Calculated properties

At the SevenNet-0 (machine-learned potential) level, Ti₃AlB in Pm3̄m (-3.6% strain applied along the [110] axis) shows a strain energy per atom of 6.597 meV atom⁻¹ and a stress along the uniaxial loading direction (positive for tension) of -4.114 GPa.
According to DFT (PBE), Ba₂TiSnO₆ in Pmm2 (+1.6% strain applied along the [001] axis) has a strain energy per atom of 1.370 meV atom⁻¹ and a stress along the uniaxial loading direction (positive for tension) of 2.033 GPa.